| formula | system | theory | d(Ta–O) of the breaking bond [Å] | Mayer bond order of the scissile tantalum–oxygen bond | d(H–O) of the breaking bond [Å] | Mayer bond order of the scissile hydrogen–oxygen bond | forming Ta–O bond length [Å] | Ta–O Mayer bond order (forming bond) |
|---|---|---|---|---|---|---|---|---|
| gas-phase protonolysis TS for Ta(CH3O)4(OH) + H2O → Ta(CH3O)3(OH)2 + CH3OH | on the singlet surface | ωB97X-D3(BJ) | 2.17 | 0.54 | 1.21 | 0.50 | 2.21 | 0.57 |